According to r2SCAN shifted to the HSE06 gap, NaMgCuH4 (P21/m) has a refractive index at long wavelengths of 2.03, an electronic permittivity of 4.13, a refractive index at 589 nm of 2.12, a birefringence at long wavelengths of 0.086, a birefringence at 589 nm of 0.105 and a Abbe number of 16.

At the r2SCAN shifted to the HSE06 gap+SOC level, Li₂CdI₄ (I4̄) shows an onset of direct absorption at 1 per μm of 3.68 eV, a calculated onset above band gap of 0.03 eV, an onset of direct absorption at 10 per μm of 4.30 eV, a direct absorption at 589 nm of 0.00 per μm and an efficiency of an ideal solar cell 0.5 μm thick by direct absorption of 0.6 %.

According to r2SCAN shifted to the HSE06 gap, InPO₄·H₂O (P1̄) has an onset of direct absorption at 1 per μm of 6.39 eV, a calculated onset above band gap of 0.86 eV, an onset of direct absorption at 10 per μm of 7.18 eV, a direct absorption at 589 nm of 0.00 per μm and an efficiency of an ideal solar cell 0.5 μm thick by direct absorption of 0.0 %.

According to r2SCAN+rVV10, C₆Te₂F₁₂ (P2₁/c) has an energy of formation of -1.32 eV/atom.

At the DFT (r2SCAN) level, BaPd₃Te₂ (C2/m) shows a permittivity at 633 nm (ε1) of 7.6 and a permittivity at 633 nm (ε2) of 5.1.

According to DFT (r2SCAN), CoNi2Pt6 (Fmmm) has a states at the Fermi level of 0.77 per eV per atom.

At the r2SCAN+rVV10 level, RhAu₂Bi₈ (C2/m) shows an electrons per atom (filled shells, Bi 6p) of 3.1 and a band centre from the Fermi level (filled shells, Bi 6p) of -2.91 eV.

At the DFT (r2SCAN) level, Y₂IrGa₃ (Cm) shows a volume of 19.7 Å³/atom.

At the hybrid DFT (HSE06) level, Sr₆YRh(BO₃)₆ (R3̄) shows a calculated band gap of 4.39 eV.

According to r2SCAN shifted to the HSE06 gap, CaCu2(P2O7)2 (P-1) has a calculated onset above band gap of 0.07 eV, an onset of direct absorption at 10 per μm of 2.34 eV, a direct absorption at 589 nm of 0.00 per μm and an efficiency of an ideal solar cell 0.5 μm thick by direct absorption of 16.9 %.

According to DFT (r2SCAN), La₄YIn (P2₁/m) has a hydrostatic bulk modulus of 32.8 GPa.

According to hybrid DFT (HSE06), RhTc₂O₈ (C2/m) has a calculated band gap of 0.32 eV.